bare (110) face of molybdenum, reaction [C4H9S]* + Al(iBu)3 → iBu* + [C4H9S]Al(iBu)2 (Al(iBu)3 = triisobutylaluminium) at a full inhibitor layer of butanethiol (bound by BuSH → C4H9S* + ½ H2; 5.9 per nm²), less one molecule per cell,, A = 1.54 nm², P = 10 Pa by transition-state theory on r²SCAN+rVV10 (remark: not checked against measurements; a structure isn't fully relaxed; from a constrained structure, not a true saddle; with estimated vibrations) -> lg(A/s⁻¹) for the forward reaction of the adsorbed reactant, T = 250 °C 11.9, log10(k/s⁻¹) from the adsorbed state at 250 °C -26.3
bare (0001) face of ruthenium, reaction [C4H10O3Si]* + Ru(tmm)(CO)3 → [C4H10O3Si]Ru(tmm)(CO)2* + CO (Ru(tmm)(CO)3 = tricarbonyl(trimethylenemethane)ruthenium) at a full inhibitor layer of butyltrihydroxysilane (bound by Si(nBu)(OH)3 → SiC4H11O3* + ½ H2; 5.1 per nm²), less one molecule per cell,, A = 1.57 nm², P = 10 Pa by transition-state theory on r²SCAN+rVV10 (remark: not checked against measurements; the reference layer relaxed to a lower form; with estimated vibrations) -> lg(A/s⁻¹) for the forward reaction of the adsorbed reactant, T = 250 °C 12.5, log10(k/s⁻¹) from the adsorbed state at 250 °C -6.6